When a freestanding Hf0.5Zr0.5O2 membrane with (112) faces and 8 cation layers, derived from the tetragonal P42/nmc polymorph (indices based on a 3.6 × 3.6 × 5.2 Å unit cell, alternating Hf/Zr layers, 3 extra O (peroxo) per 37 Å² on each side) is calculated with r2SCAN+rVV10 (remark: not checked against measurements), the bulk-referenced out-of-plane strain between cation planes 3 and 4 (labeled from the higher-vacuum-level side) is 7.1 %, the bulk-referenced out-of-plane strain between cation planes 4 and 5 (labeled from the higher-vacuum-level side) is -5.3 %, the bulk-referenced out-of-plane strain between cation planes 5 and 6 (labeled from the higher-vacuum-level side) is 6.7 % and the bulk-referenced out-of-plane strain between cation planes 6 and 7 (labeled from the higher-vacuum-level side) is -0.7 %.